clean NiSi(010) surface (indexed in Pnma with b as the shortest axis), surface Ni atom (bonded to 5 Si, and to Mg of the adsorbate; 0.1 Å below the adsorbate-free surface's top heavy atom) beside intact adsorbed MgCp2, areal coverage of 0.89 per square nanometer
functional: PBEsol ΔSCF on r²SCAN+rVV10 geometries
remark: its lab check passed, but had no case like this; the thin slab distorts; the surface is metastable, as it has a lower form; partly dissociated, with a bond stretched by over 18%; at best metastable, as a reacted form is lower
core-level Ni 2p3/2 binding-energy shift (relative to the substrate's own line): -0.54 eV